First-principles data

vdW-DF3-opt1 gives the (10-10) surface of Y2SnC (space group P63/mmc) (15.5 Å film) a density of states within about 0.2 eV of the Fermi level of 0.441 states/eV per atom.
LAK predicts that B2CSe (space group I-42d) has a theoretical band gap of 1.45 eV.
r2SCAN gives EuIrSn2(001) surface (space group #63) (thickness t = 7.5 Å) a density of states within about 0.2 eV of the Fermi level of 0.840 states/eV per atom, a spin polarisation near the Fermi level of 38.91 % and a largest spin moment on one atom of 6.851 μB.
HSE06 gives the point defect Cd_Zn in ZnReF6 (space group #148) (substituted fraction x = 1/4) (remark: doubtful: it includes the strain energy of another functional's geometry) a substitution energy of 0.59 eV.
HSE06 gives the point defect Sn_Bi (site 2 of 2) in IrBi2O6 (space group #7) (25% Sn doping) a density of states within about 0.4 eV of the Fermi level of 0.217 states/eV per atom.
PET-OMAD-S (machine-learned potential) predicts that a neutral Pd vacancy (9-fold site) in SrPd3Si (space group P4/nmm) (40-atom cell, from the pure elements) has a formation energy of 1.25 eV.
HSE06 gives SrCaNb2O6 (space group #121) (remark: doubtful: it includes the strain energy of another functional's geometry) a formation energy of -2.84 eV per atom.
r2SCAN predicts that MgAu2Ga(10-10) surface (space group #194) (thickness t = 3.8 Å) has a work function of 4.25 eV.